amorphous Ga-Zn mixed oxide with a molar Ga-to-Zn ratio of 2:1, Ga atom (neighbours O at 1.84, 1.84, 1.84 and 1.92 Å; nearest metal Ga at 3.03 Å; 4.82 Å from the defect) at an O vacancy (charge +1; the missing O was bonded to 2 Ga and 1 Zn; nearest metals Ga at 1.7 Å, Ga at 1.8 Å, Zn at 2.1 Å, Zn at 3.1 Å and Ga at 3.3 Å) by HSE06 on r2SCAN geometries (remark: not checked against measurements; a learned potential made the glass; this method's Ga and In couplings were 30 to 70% too small in two measured radicals; the isotropic part lacks core polarization; this form is never the stable one in HSE06) => ⁶⁹Ga isotropic hyperfine coupling constant 77.7 MHz, principal value of A(⁶⁹Ga) with the smallest magnitude 75.7 MHz, principal ⁶⁹Ga HFCC (middle in magnitude) 76.0 MHz, largest-magnitude principal value of the ⁶⁹Ga hyperfine tensor 81.2 MHz
amorphous InGaZnO_x (In/Ga/Zn molar ratio 3/2/1), Ga atom (neighbours O at 1.80, 1.89 and 1.90 Å; nearest metal Zn at 2.66 Å; 1.83 Å from the defect) with the most spin in its sphere at an O vacancy with one H 3.4 Å away (charge 0; as H on metal; the missing O was bonded to 1 Ga and 3 Zn; the metals nearest to the vacant site are Zn at 1.7 Å, Ga at 1.8 Å, Zn at 2.0 Å, In at 3.2 Å and Ga at 3.5 Å) by LAK on r2SCAN geometries (remark: not checked against measurements; a learned potential made the glass; the isotropic part lacks core polarization; this form is never the stable one in HSE06) => ⁶⁹Ga isotropic hyperfine coupling constant 1687 MHz, principal value of A(⁶⁹Ga) with the smallest magnitude 1607 MHz, principal ⁶⁹Ga HFCC (middle in magnitude) 1611 MHz, largest-magnitude principal value of the ⁶⁹Ga hyperfine tensor 1843 MHz